Calculated properties

## (11-20) MgCd2ZnSe4 surface in P3m1, 6.3 Å thick film
PBEsol results
calculated band gap: 2.07 eV

## CaPtGe in P31m, neutral Pt monovacancy (next to 3 Ca and 6 Ge), 27 atoms per supercell, pure elements as reference
PBEsol results
defect formation energy: 2.35 eV

## (100) strontium hydride fluoride surface in P4/nmm, 14.3 Å thick film
r²SCAN results
CBM depth below vacuum: 0.60 eV

## TiPtSi in P63mc, Zn substituting for Pt, 1 in 12
HSE06 results
DOS within ~0.4 eV of EF: 0.252 states/eV per atom

## (001) PtBiSb surface in P213, 13.2 Å thick film
HSE06 results
remark: doubtful: it includes the strain energy of another functional's geometry
E_surf: 0.67 J m-2

## ErPd2Sn, (110) film, about 9 Å thick, with Y for the outermost Er
r²SCAN results
vacuum work function: 3.40 eV

## MgNb2Ir2 in P4/mbm, W at the Nb position, 1 of 12 replaced
LDA results
DOS within ~0.4 eV of EF: 0.633 states/eV per atom

## (010) Zn5S3Se2 surface in Imm2, 9.7 Å thick film
LDA results
ionisation energy: 5.95 eV

## In2AlPAs2 in Pm
HSE06 results
threshold energy for strong absorption (10 per micrometer): 2.461 eV
R at 589 nm: 31.80 %
real refractive index (589 nm): 3.560
imaginary refractive index (589 nm): 0.296
real refractive index (193 nm): 1.552
imaginary refractive index (193 nm): 2.587

## IrAl2 in P-62m, (10-10) surface, 12.3 Å film
PBEsol results
vacuum work function: 4.72 eV

## BeZn2Te3, (100) slab, thickness ≈ 8 Å, indexed as {110} in the underlying cubic cell, S substituted for the outermost Te
HSE06 results
calculated band gap: 2.37 eV

## HfCoSn in P-62c, neutral Sn antisite on the Co site (10-fold site), 36 atoms per supercell, pure elements as reference
r²SCAN results
defect formation energy: 1.90 eV

## Sr3Al2Ge4 in C2/m, (110) surface, 11.8 Å film
HSE06 results
calculated band gap: 0.00 eV

## SrIn2SnO6 in R3, neutral In antisite on the Sn site, supercell of 40 atoms
TM results
M_tot per cell: 1 μB
maximum local spin moment: 0.156 μB

## (010) Cu2CdSiS3Se surface in Cm, 7.7 Å thick film
HISS results
CBM depth below vacuum: 3.78 eV

## (11-20) BaSrCuGe surface in R3m, 8.6 Å thick film
r²SCAN results
⟨dNN⟩: 2.771 Å
separation of the film's two opposite outermost atomic planes: 7.079 Å
shortest interatomic distance d_min: 2.373 Å

## (11-20) V3WAl2C2 surface in P3m1, 5.8 Å thick film
HSE06 results
calculated band gap: 0.00 eV

## Mn2Fe5Ni7 in P4/mmm, Ag at the Ni position (site 2 of 4), 14.3% Ag-doped
optB88-vdW results
remark: doubtful
M_tot per cell: 19.26 μB

## Ti5Si in Cmmm
r²SCAN results
formation enthalpy: -0.29 eV atom⁻¹

## Ga3B5N4As4 in Cm, neutral Ga antisite on the As site (site 4 of 4), supercell of 32 atoms
HSE12s results
DOS within ~0.4 eV of EF: 0.040 states/eV per atom

## ZrWMo2S8 in P3m1, Bi at the Mo position (site 2 of 2), 1 of 8 replaced
LDA results
remark: doubtful: it includes the strain energy of another functional's geometry
substitution energy: 5.92 eV

## Hg2SSe in I-42d
MACE-MPA-0 (machine-learned potential) results
elastic constant C44: 21.62 GPa
Poisson's ratio νH in the Hill approximation: 0.361
isotropic aggregate VP: 2.891 km s⁻¹
transverse wave speed cT in a polycrystalline solid: 1.350 km s⁻¹
θD from elastic constants: 147.2 K

## (001) Y3Cu4Si2 surface in C2/m, 15.3 Å thick film
r²SCAN results
remark: doubtful: the cells may differ in a second way, such as a distortion that only some of them made, so their differences needn't come from the stated change
vacuum work function: 3.04 eV

## Ru2RhAl3 in P-3m1, (10-10) surface, 14.6 Å film
HSE12s results
DOS within ~0.2 eV of EF: 0.312 states/eV per atom

## orthorhombic tritantalum pentanitride, Re at the Ta position (site 2 of 2), 1 of 18 replaced
PBEsol results
remark: doubtful: the moment doesn't fit the electron count, so bands are partly filled on this k-mesh
M_tot per cell: 1.774 μB
maximum local spin moment: 0.618 μB

## cesium hexafluoroaurate(V) in R-3m, (11-20) facet, 16.1 Å thick film
PBEsol results
E_surf: 0.06 J m-2

## Ta2Mo2S7Te in P3m1, neutral S monovacancy (site 7 of 7), 36 atoms per supercell, pure elements as reference
SG4 results
remark: doubtful: it includes the strain energy of another functional's geometry
defect formation energy: 3.06 eV

## (001) IrGe4 surface in Ccce, 5.7 Å thick film
optB88-vdW results
DOS within ~0.2 eV of EF: 0.489 states/eV per atom

## Mg2GaAl2InO8 in Cm
BEEF-vdW results
threshold energy for strong absorption (10 per micrometer): 4.412 eV
R at 589 nm: 9.646 %
real refractive index (589 nm): 1.901
imaginary refractive index (589 nm): 0.000
real refractive index (193 nm): 2.076
imaginary refractive index (193 nm): 0.424

## Ag3Cu7 in Pmmm, (110) surface, 4.0 Å film
WC results
remark: doubtful
DOS within ~0.2 eV of EF: 0.266 states/eV per atom

## PtPdSi2 in P21/m
PBEsol results
volume per atom: 14.7 Å^3/atom

## α-elemental tin
PBEsol results
DOS within ~0.4 eV of EF: 0.096 states/eV per atom